First-principles data

DFT-r2SCAN run on Al4As2Se3 (Imm2, orthorhombic) finished: mass per unit volume = 3.75 g/cm³, formation energy ΔE_cp relative to the most competing phases = 6 meV atom⁻¹, energy of cohesion = 3.91 eV/atom
DFT-r2SCAN run on GaZn23Ni34NaGe5 (Cmmm, orthorhombic) finished: mass per unit volume = 8.81 g/cm³, formation energy ΔE_cp relative to the most competing phases = 40 meV atom⁻¹, energy of cohesion = 3.59 eV/atom, Fermi-level density of states = 0.37 per eV per atom
r2SCAN+rVV10 run on Sb32O45 (R3m) finished: mass per unit volume = 5.60 g/cm³, formation energy ΔE_cp relative to the most competing phases = 27 meV atom⁻¹, energy of cohesion = 4.18 eV/atom
r2SCAN+rVV10 run on InLi3SiSe5 (Pna21, orthorhombic) finished: mass per unit volume = 3.88 g/cm³, formation energy ΔE_cp relative to the most competing phases = 2 meV atom⁻¹, energy of cohesion = 3.60 eV/atom